Simulation summary

* Mg6IrBi2 in P31m, no. 157: vdW-DF-C09 density of states N(E) averaged over approximately EF ± 0.4 eV 0.372 states/eV per atom
* Ge5Si2C in Cm, no. 8, neutral V_Ge center (site 2 of 5), 32-atom simulation cell: r²SCAN density of states N(E) averaged over approximately EF ± 0.4 eV 0.161 states/eV per atom
* Ti6C2N in P42/mnm, no. 136: vdW-DF-C09 density of states N(E) averaged over approximately EF ± 0.4 eV 0.620 states/eV per atom
* Sr5Au2Ga in Fmmm, no. 69, neutral V_Sr center (4-fold site), 32-atom simulation cell: PBEsol (remark: doubtful: it relaxed to a cell whose proportions differ from the given one's by over 8%) density of states N(E) averaged over approximately EF ± 0.4 eV 0.744 states/eV per atom
* Zr3CN2 in P-6m2, no. 187, neutral V_C center, 36-atom simulation cell: BEEF-vdW density of states N(E) averaged over approximately EF ± 0.4 eV 0.301 states/eV per atom
* A15-type V3Ge, neutral Vac_Ge center, 32-atom simulation cell: r²SCAN density of states N(E) averaged over approximately EF ± 0.4 eV 1.237 states/eV per atom
* Co2PtPdSi2 in P4mm, no. 99: optPBE-vdW density of states N(E) averaged over approximately EF ± 0.4 eV 0.889 states/eV per atom
* Ta5Mo in P4/mmm, neutral O interstitial, 24-atom cell: r²SCAN density of states N(E) averaged over approximately EF ± 0.4 eV 0.938 states/eV per atom
* WPt2 in Immm, Ag substituting for W, 1 in 9: r2SCAN+rVV10 density of states N(E) averaged over approximately EF ± 0.4 eV 0.544 states/eV per atom
* pyrite-type iridium dioxide: PBEsol density of states N(E) averaged over approximately EF ± 0.4 eV 0.613 states/eV per atom
* AgZn2 in P63/mmc: r²SCAN (remark: doubtful) density of states N(E) averaged over approximately EF ± 0.4 eV 0.197 states/eV per atom
* Ga2SnBi2 in I4/mmm, Ag substituting for Bi, 1 in 10: HSE12s density of states N(E) averaged over approximately EF ± 0.4 eV 0.436 states/eV per atom